First-principles data

Within rev-vdW-DF2, interstitial chlorine just below the aluminum-terminated (110) surface of Al3Ti (1.4 chlorine atoms per nm², in the most stable of the sites lying 2.15 to 5 Å under the surface) (remark: metastable, as a structure with a displaced host atom lies over 1 eV lower) is found to have a signed vertical distance of Cl above the clean slab's top atoms of -5.18 angstrom, a closest chlorine–aluminum contact distance of 2.11 angstrom, a closest chlorine–titanium contact distance of 2.28 angstrom and a QTAIM charge of Cl of -1.43 e.
Within rev-vdW-DF2, the Cl penetration TS at Al3Sc(111) (Al/Sc-terminated) (1.1 Cl/nm², most stable surface site ↔ most stable subsurface site at 2.15–4.3 Å depth) (remark: the saddle leads to a state with a displaced host atom) is found to have a signed vertical distance of Cl above the clean slab's top atoms of -3.40 angstrom, a closest chlorine–aluminum contact distance of 2.25 angstrom, a closest chlorine–scandium contact distance of 2.49 angstrom and a QTAIM charge of Cl of -1.25 e.